DFT results

When a sheet of Bi3SbTe6 is calculated with HSE06@PBE, the calculated band gap is 1.31 eV.
We ran PET-OMAD-S (machine-learned potential) on trigonal GeSi<sub>2</sub> (#156) and found that its volume is 20.8 Å³/atom.
In the lab, SiO2 (P42/mnm) shows a bulk modulus of 306 GPa (stishovite, 300 K). We ran PBEsol on stishovite (SiO2) (P42/mnm) and found that its bulk modulus is 294 GPa.
We ran r2SCAN on orthorhombic Rb<sub>2</sub>SnO<sub>2</sub> (#19) (-1.5% biaxial strain in the (001) plane) and found that its lowest optical phonon at the zone centre (negative if imaginary) is 33.59 cm⁻¹.
When cubic Gd<sub>3</sub>Ru<sub>2</sub>Ga (#227) is calculated with PBE+U, the formation energy is -0.28 eV/atom.
We ran PBE+U on rhombohedral Mn<sub>2</sub>Cr<sub>3</sub>FeO<sub>8</sub> (#166) and found that its formation energy is -2.21 eV/atom.
We ran PBEsol on rhombohedral AlBNAs (#160) (-0.75% biaxial strain in the (0001) plane) and found that its lowest optical phonon at the zone centre (negative if imaginary) is 151.5 cm⁻¹.
When rock-salt SnAs is calculated with PBEsol, the volume is 23.3 Å³/atom.